AgCO2 [P21/c] | r2SCAN | average phonon frequency of the Ag atoms 89 1/cm | average phonon frequency of the C atoms 949 1/cm | average phonon frequency of the O atoms 494 1/cm
Sr3Ge2O7 [I4/mmm] | r2SCAN | average phonon frequency of the Sr atoms 154 1/cm | average phonon frequency of the Ge atoms 274 1/cm | average phonon frequency of the O atoms 407 1/cm